Calculated properties

Q: What does DFT-r2SCAN give for a (110) film of HfPd2In (about 10 Å thick, with Mg for the outermost In)?
A: The DOS within ~0.2 eV of EF is 0.562 states/eV per atom.

Q: What does DFT-r2SCAN give for Al substituting for Ni in InNiBi (F-43m) (1 in 8)?
A: The a-axis lattice constant is 6.454 angstrom, the mean distance between the dopant and its 8 nearest neighbours is 2.911 angstrom and the per-atom volume change ΔV/V0 is 3.231 %.

Q: What does SevenNet-l3i5 (machine-learned potential) give for BaAg2GeSe4 (I-42m, tetragonal)?
A: The E_form is -0.73 eV atom⁻¹.

Task: estimate the DFT-r2SCAN result for the (001) rock-salt AmP surface (8.4 Å slab).
Answer: DOS within ~0.2 eV of EF 1.365 states/eV per atom, spin polarisation near the Fermi level 99.54 % and largest atomic spin magnetic moment 6.274 μ_B

Q: What does DFT-PBEsol give for the Co-Ni-Al compound Co2NiAl (R3m, rhombohedral)?
A: The DOS within ~0.2 eV of EF is 1.069 states/eV per atom, the spin polarisation near the Fermi level is -45.79 % and the largest atomic spin magnetic moment is 1.698 μ_B.

Task: estimate the DFT-r2SCAN result for a 2D form of Zr2TiS6 (zirconium titanium sulfide) (C2/m, monoclinic) (thickness of 2 layers).
Answer: conduction band minimum below the vacuum level 5.62 eV

Task: estimate the DFT-HSE06 result for P substituting for Se in Cd3ZnS2Se2 (Cmm2) (1 in 8) (remark: doubtful: a missing or small moment may come from starting with too little spin, or none).
Answer: theoretical occupied-unoccupied gap 0.000 eV

Q: What does PET-OMat-S (machine-learned potential) give for the (100) surface of Sc-Ag compound ScAg8 (I4/mmm, tetragonal) (8.6 Å slab)?
A: The surface energy γ is 0.88 J m⁻².

Q: What does DFT-r2SCAN give for PdPt4Ag3 (Amm2)?
A: The E_form is -0.05 eV atom⁻¹.

Q: What does rev-vdW-DF2 give for Mg4ZnSn3 (P4/mmm)?
A: The DOS within ~0.2 eV of EF is 0.400 states/eV per atom.

Task: estimate the PET-OMat-S (machine-learned potential) result for a neutral Zn-on-Ti antisite in Ti2NbZn (P4/mmm) (32-atom cell, from the pure elements).
Answer: ΔEf 0.14 eV

Task: estimate the MS1 result for the (11-20) Ti surface (R-3m, rhombohedral) (7.2 Å slab).
Answer: theoretical Eg 0.00 eV
As measured, bulk Ti (P63/mmc) has a band gap of 0 eV (a metal, no gap).

Q: What does DFT-PBEsol give for CrAl (Pnma) (remark: doubtful)?
A: The volume per atom is 12.6 Å^3/atom.

Q: What does DFT-HSE06 give for the (10-10) surface of Sc-Rh-Ni-Sn compound Sc3RhNi2Sn3 (P-62m, hexagonal) (18.8 Å slab)?
A: The work function is 3.69 eV.

Q: What does MACE-MPA-0 (machine-learned potential) give for Cu4Hg2PbGeS6Se2 (Cm)?
A: The E_form is -0.23 eV atom⁻¹.

Task: estimate the DFT-r2SCAN result for the (110) surface of Ti-Co compound TiCo8 (I4/mmm, tetragonal) (10.5 Å slab) (remark: doubtful).
Answer: magnetization M 1.43 μB/atom

Q: What does DFT-r2SCAN give for a 2D form of CuC2NH2Br?
A: The conduction band minimum below the vacuum level is 3.68 eV.

Task: estimate the DFT-HSE06 result for the (110) surface of Ti-Ru-Al compound TiRu5Al4 (P4/mmm, tetragonal) (8.5 Å slab).
Answer: work function 4.77 eV

Task: estimate the DFT-r2SCAN result for the (10-10) surface of Ru-Co compound Ru5Co (R32, rhombohedral) (6.6 Å slab).
Answer: avg. NN distance rNN 2.543 angstrom, slab thickness d between the centres of the outermost atoms 5.208 angstrom and smallest interatomic separation 2.497 angstrom

Task: estimate the DFT-HSE06 result for a neutral Pd-site vacancy (12-fold site) in Pd5HgSe (palladium mercury selenide) (P4/mmm, tetragonal) (supercell size: 28 atoms, reference: pure elements) (remark: doubtful: it includes the strain energy of another functional's geometry).
Answer: ΔEf 1.42 eV

Q: What does DFT-HSE06 give for the (11-20) surface of BaMoF6 (R-3m) (11.2 Å film)?
A: The valence band maximum below the vacuum level is 6.66 eV.

Q: What does optB88-vdW give for Ag4TiTe4 (I-42m)?
A: The E_form is -0.22 eV atom⁻¹.

Task: estimate the DFT-HSE06 result for the (100) surface of SrO2 (strontium oxide) (Immm, orthorhombic) (18.9 Å slab).
Answer: surface energy γ 0.81 J m⁻²

Task: estimate the DFT-PBEsol result for the Li-Ca-Zn-Sn compound Li5CaZn5Sn (Cm, monoclinic).
Answer: bulk modulus 35 GPa